[rev-vdW-DF2//r²SCAN+rVV10] bare TiN(100) slab, reaction MoCl5 → MoCl4* + Cl* at a full inhibitor layer of isopropanol (bound by iPrOH → C3H7O* + ½ H2; 5.0 per nm²), 1.78 nm² supercell (remark: not checked against measurements; from a constrained structure, not a true saddle; the adsorbed precursor is ionized, so this holds only at about one per cell): activation barrier from the adsorbed state = 0.50 eV
[rev-vdW-DF2//r²SCAN+rVV10] hydroxylated monoclinic HfO2(-111), with 2.3 terminal OH and 2.3 bridging OH per nm², reaction RuCp2 → Ru(C5H5)* + C5H5* (RuCp2 = bis(cyclopentadienyl)ruthenium), 1.31 nm² cell (remark: r2SCAN+rVV10 missed its lab check on barriers; the adsorbed and transition states count from slightly different forms of the surface): activation barrier from the adsorbed state = 2.10 eV